| compound | space group | system | experiment | method | magnetic moment [μB per atom] |
|---|---|---|---|---|---|
| NaLaNi2O4(010) | Amm2 | 3.6 Å slab | - | PBE | 0.05 |
| VNi2 | - | (010) thin film, t ≈ 7 Å, outermost V atoms replaced with Cr | - | PBE | 0.52 |
| indium metal | - | (001) thin film, t ≈ 12 Å, outermost In atoms replaced with Fe | - | PBEsol | 0.87 |
| CoNiCu | I4mm | - | - | PBEsol | 0.75 |
| B2 CoFe | - | - | saturation moment per atom = 2.42 μB (ordered alloy) | r²SCAN | 2.40 |
| PtCo3 | Cmmm | - | - | optB86b-vdW | 1.35 |
| L10 NiPd | - | - | - | revTPSS | 0.56 |
| L12 Ni3Fe(111) | Pm-3m | 4.0 Å slab | - | vdW-DF-C09 | 1.16 |